{"formula": "In2GaSb3", "sg": "P3m1", "case": "Hg(Ga) center (site 1 of 2), 1 in 8", "xc": "vdW-DF-cx", "remark": "doubtful: it includes the strain energy of another functional's geometry", "substitution energy [eV]": 0.5}
{"formula": "InGaSe2", "sg": "Pmma", "case": "sheet, 1 layer", "xc": "HSE06+BSE", "binding energy of the lowest direct exciton [eV]": 0.520}
{"formula": "BaScAuS3", "sg": "P2_1/m", "case": "(010) surface plane, 7.8 Å film", "xc": "LDA", "electron affinity [eV]": 3.6}
{"formula": "TbAgTe2", "sg": "P-421m", "xc": "mBEEF", "remark": "not the ground state", "largest spin moment on one atom [μB]": 5.737}
{"formula": "MgTaVO6", "sg": "Cm", "xc": "GGA-PBEsol", "static permittivity": 34}
{"formula": "Cr8Ru", "sg": "I4/mmm", "xc": "GGA-PBEsol", "elastic constant C33 [GPa]": 510.3, "elastic constant C44 [GPa]": 107.7, "Poisson's ratio (Hill average)": 0.311, "longitudinal speed of sound in a polycrystal [km/s]": 7.374, "transverse speed of sound in a polycrystal [km/s]": 3.863, "elastic Debye temperature [K]": 570.6}
{"formula": "MgSc2Al9", "sg": "P4/mmm", "case": "Mg(Sc)^× center, 48-atom cell", "xc": "HSE", "density of states within about 0.4 eV of the Fermi level [states/eV per atom]": 0.309}
{"formula": "Fe2PtNi", "sg": "I4/mmm", "case": "Va(Fe)^× center, 32-atom cell, from the pure elements", "xc": "GGA-PBEsol", "defect formation energy [eV]": 1.9}